DFT results

formula  system  functional  remark  result
wurtzite CoO(0001) with 5.7 bridging OH per nm² (a model of cobalt's native oxide), carrying the product of Ru(dmbd)(CO)3 → Ru(dmbd)(CO)2* + CO  reaction Ru(dmbd)(CO)2* + H2 → Ru(dmbd)(CO)(H2)* + CO, 1.40 nm² cell, gas at 10 Pa  transition-state theory on optB88-vdW//r²SCAN+rVV10  not checked against measurements; a higher saddle may lie on the way; a lower path may exist; other bonds change too; the ligand could probably leave far faster unaided; this method nearly closes the oxide's gap; with estimated vibrations  log10 of the net rate per site in s⁻¹, ignoring competing reactions (150 °C) -11.7; log10 of the net rate per site in s⁻¹, ignoring competing reactions (250 °C) -8.4; log10 of the net rate per site in s⁻¹, ignoring competing reactions (350 °C) -6.1; log10 of the net rate per site in s⁻¹, ignoring competing reactions (450 °C) -4.5
clean Cu(111)  reaction [C4H9S]* + Ta(NtBu)(NMe2)3 → NMe2* + [C4H9S]Ta(NtBu)(NMe2)2* (Ta(NtBu)(NMe2)3 = (tert-butylimido)tris(dimethylamido)tantalum) at a full inhibitor layer of butanethiol (bound by BuSH → C4H9S* + ½ H2; 6.1 per nm²), less one molecule per cell,, 1.48 nm² cell, gas at 10 Pa  transition-state theory on rev-vdW-DF2//r²SCAN+rVV10  not checked against measurements; a higher saddle may lie on the way; a product has no bond to the surface, and might desorb; a surface atom is drawn up, over an unknown barrier; an inhibitor lifts off the surface, over an unknown barrier; an unconfirmed saddle; includes a rearrangement of the surface; the product can fall back, so it assumes a further step that takes 1 s; the top may be a constrained point on the way into the layer; with estimated vibrations  log10 of the net rate per site in s⁻¹, ignoring competing reactions (150 °C) -35.0; log10 of the net rate per site in s⁻¹, ignoring competing reactions (250 °C) -31.4; log10 of the net rate per site in s⁻¹, ignoring competing reactions (350 °C) -28.9
clean (100) surface of TiN  reaction Si2Cl6 → Si(SiCl3)Cl2* + Cl* at a full inhibitor layer of butanethiol (bound by BuSH → C4H9S* + ½ H2; 5.6 per nm²), less one molecule per cell,, 1.78 nm² cell, gas at 10 Pa  transition-state theory on r²SCAN+rVV10  not checked against measurements; a product has no bond to the surface, and might desorb; from a constrained structure, not a true saddle; includes a rearrangement of the surface; other bonds change too; the inhibitors move aside, over an unknown barrier; the product can fall back, so it assumes a further step that takes 1 s; the reference layer relaxed to a lower form; the top may be a constrained point on the way into the layer; with estimated vibrations  log10 of the net rate per site in s⁻¹, ignoring competing reactions (250 °C) -14.5; log10 of the net rate per site in s⁻¹, ignoring competing reactions (400 °C) -14.4; log10 of the net rate per site in s⁻¹, ignoring competing reactions (550 °C) -14.3
bare Ru(0001)  reaction Ru(tmm)(CO)3 → C7H5O3Ru* + H* (by C-H scission; Ru(tmm)(CO)3 = tricarbonyl(trimethylenemethane)ruthenium) at a full inhibitor layer of 1,2-ethanedithiol (bound by ethanedithiol → C2H5S2* + ½ H2; 3.2 per nm²), 1.57 nm² cell, gas at 10 Pa  transition-state theory on r²SCAN+rVV10  not checked against measurements; assumes that the H is carried off; with estimated vibrations  log10 of the net rate per site in s⁻¹, ignoring competing reactions (150 °C) -9.1; log10 of the net rate per site in s⁻¹, ignoring competing reactions (250 °C) -7.6; log10 of the net rate per site in s⁻¹, ignoring competing reactions (350 °C) -6.5